Calculations on NpCo2Ge2 in I4/mmm with r2SCAN (remark: doubtful: the cell isn't fully relaxed) yield a cell volume per atom of 16 Å^3/atom.
Calculations on IrCo5Ni in Cmmm with PBEsol yield a cell volume per atom of 11 Å^3/atom.
With MACE-MPA-0 (machine-learned potential), we obtain for RbCoO6I in P312 a cell volume per atom of 16 Å^3/atom.
Calculations on MgCu4Sn-type MgLaNi4 (-1.5% (001) biaxial strain) with PBEsol yield a cell volume per atom of 14 Å^3/atom.
With PBEsol, we obtain for Pu2SOF2 in P-4m2 (ordered P-4m2 structure with 33% unlike-atom pairs) a cell volume per atom of 17 Å^3/atom.
Calculations on RuCoPbO6 in P312 with r2SCAN yield a cell volume per atom of 12 Å^3/atom.
With HSE06+D3, we obtain for Mg2Al2Se5 in P-3m1 a cell volume per atom of 23 Å^3/atom.
With rev-vdW-DF2, we obtain for Hf4SnS3Se7 in P3m1 (+0.8% uniaxial strain along [1-100]) a cell volume per atom of 24 Å^3/atom.
Calculations on LuScSi in I4/mmm with PBEsol yield a cell volume per atom of 21 Å^3/atom.
With rev-vdW-DF2, we obtain for WSSe in Pm (+2.25% [001] uniaxial strain) a cell volume per atom of 20 Å^3/atom.
With PET-OMat-S (machine-learned potential), we obtain for SnGe5Te6 in P2/m a cell volume per atom of 28 Å^3/atom.
With r2SCAN, we obtain for LiSeAsS in Cm (+0.5% (100) biaxial strain) a cell volume per atom of 21 Å^3/atom.
Calculations on Cr2ZrTi2CO4 in Imm2 with r2SCAN (remark: doubtful) yield a cell volume per atom of 10 Å^3/atom.
Calculations on Ir7Sb in Fm-3m with r2SCAN yield a cell volume per atom of 15 Å^3/atom.
Calculations on In6P4AsSb in P3m1 with GFN1-xTB (tight binding) yield a cell volume per atom of 28 Å^3/atom.
With optB86b-vdW, we obtain for TiSi2-type RuAl2 (+2% (001) biaxial strain) a cell volume per atom of 14 Å^3/atom.